| formula | symmetry | case | method | remark | result |
|---|---|---|---|---|---|
| TaH<sub>2</sub> | Fm-3m | (111) face, 15.6 Å film | DFT-LDA | - | density of states within about 0.2 eV of the Fermi energy 0.356 states/eV per atom |
| HfRhPtIn | I-4m2 | (100) face, 8.4 Å film | hybrid DFT (HSE06) | - | density of states within about 0.2 eV of the Fermi energy 0.467 states/eV per atom |
| ScHfAu4 | - | (010) film, about 9 Å thick ({100} on the underlying tetragonal axes), with Pt for the outermost Au | hybrid DFT (HSE06) | - | density of states within about 0.2 eV of the Fermi energy 0.483 states/eV per atom |
| Zr<sub>2</sub>TiGa<sub>2</sub> | P4/mbm | (100) face, 10.5 Å film | DFT (r2SCAN) | - | density of states within about 0.2 eV of the Fermi energy 0.610 states/eV per atom; spin polarisation near the Fermi level 15.13 %; maximum local spin moment 1.276 Bohr magnetons |
| TiNi<sub>4</sub> | I4/m | (110) face, 15.9 Å film | DFT (PBEsol) | - | density of states within about 0.2 eV of the Fermi energy 1.194 states/eV per atom |
| ZnInGa | - | (001) film, about 12 Å thick (on the ordered crystal's own axes), with Pb for the outermost Ga | HSE03 | - | density of states within about 0.2 eV of the Fermi energy 0.341 states/eV per atom |
| Sc<sub>3</sub>GaO | - | film, in (110) orientation,, about 13 Å thick (on the ordered crystal's own axes) | DFT (PBEsol) | - | density of states within about 0.2 eV of the Fermi energy 0.879 states/eV per atom |
| BaNiCu2 | R-3m | (11-20) surface, 6.2 Å film | BLYP | - | density of states within about 0.2 eV of the Fermi energy 0.733 states/eV per atom |
| HfTiSSe<sub>3</sub> | Pm | - | rVV10 | - | density of states within about 0.2 eV of the Fermi energy 0.157 states/eV per atom |
| LaPtAuSi<sub>2</sub> | - | film, in (100) orientation,, about 11 Å thick (on the ordered crystal's own axes), with Cu for the outermost Au | DFT (PBEsol) | - | density of states within about 0.2 eV of the Fermi energy 0.523 states/eV per atom |
| BaAsF | Cmcm | (110) face, 8.5 Å film | optB88-vdW | doubtful | density of states within about 0.2 eV of the Fermi energy 0.349 states/eV per atom |
| Ni<sub>2</sub>AlP | P2<sub>1</sub>/c | (010) face, 8.2 Å film | r²SCAN+rVV10 | - | density of states within about 0.2 eV of the Fermi energy 0.490 states/eV per atom |
| EuGa | C2/m | (001) surface, 15.7 Å film | DFT (PBEsol) | - | density of states within about 0.2 eV of the Fermi energy 1.312 states/eV per atom; spin polarisation near the Fermi level 50.25 %; maximum local spin moment 6.906 Bohr magnetons |
| PdAuCu<sub>3</sub> | C2/c | - | TASK | - | density of states within about 0.2 eV of the Fermi energy 0.270 states/eV per atom |
| Zr<sub>5</sub>FePt<sub>2</sub> | Pbam | (100) face, 7.2 Å film | DFT-LDA | - | density of states within about 0.2 eV of the Fermi energy 0.688 states/eV per atom |
| Au<sub>5</sub>Zn<sub>2</sub> | C2/c | (110) face, 9.1 Å film | DFT (r2SCAN) | - | density of states within about 0.2 eV of the Fermi energy 0.287 states/eV per atom |
| Sr2PdGa10 | I4/mmm | (101) surface, 12.9 Å film | hybrid DFT (HSE06) | doubtful | density of states within about 0.2 eV of the Fermi energy 0.261 states/eV per atom |
| Rh2NiAl4 | R-3m | (11-20) surface, 10.3 Å film | DFT (r2SCAN) | - | density of states within about 0.2 eV of the Fermi energy 0.417 states/eV per atom |
| SrIrNiSb<sub>2</sub> | P4/nmm | - | DFT (PBEsol) | - | density of states within about 0.2 eV of the Fermi energy 0.520 states/eV per atom |
| TiRu<sub>3</sub>Al<sub>2</sub> | Cmmm | (010) face, 6.3 Å film | DFT-LDA | - | density of states within about 0.2 eV of the Fermi energy 0.877 states/eV per atom |
| CrSb<sub>3</sub>S<sub>8</sub> | R-3m | isolated sheet, 2 layers | hybrid DFT (HSE06) | - | density of states within about 0.2 eV of the Fermi energy 0.216 states/eV per atom; spin polarisation near the Fermi level -10.20 %; maximum local spin moment 2.755 Bohr magnetons |
| CaMg2Cu4 | I4/mmm | (100) surface, 13.1 Å film | r²SCAN+rVV10 | - | density of states within about 0.2 eV of the Fermi energy 0.410 states/eV per atom |
| AlB<sub>2</sub> | P6/mmm | (10-11) face, 6.1 Å film | hybrid DFT (HSE06) | - | density of states within about 0.2 eV of the Fermi energy 0.201 states/eV per atom |
| SrPdAgSi2 | I-4m2 | (100) surface, 4.3 Å film | DFT-LDA | - | density of states within about 0.2 eV of the Fermi energy 0.448 states/eV per atom |